Calculated properties

crystal & case & theory & remark & net s spin on the atom (in its PAW sphere) [electrons] & net p spin on the atom (in its PAW sphere) [electrons] & net d spin on the atom (in its PAW sphere) [electrons] \\
\hline
InGaZnO4 in a low-density amorphous state at 5.53 g/cm³ & In atom (neighbours O at 2.03, 2.09, 2.21 and 2.22 Å; nearest metal In at 3.04 Å; 2.26 Å from the defect) at an O vacancy (charge +1; the missing O was bonded to 4 In; nearest metals In at 2.2 Å, In at 2.3 Å, In at 2.5 Å, In at 2.5 Å and Ga at 3.5 Å) & HSE06 on r2SCAN geometries & a learned potential made the glass; this form is never the stable one in HSE06 & 0.058 & 0.041 & 0.011 \\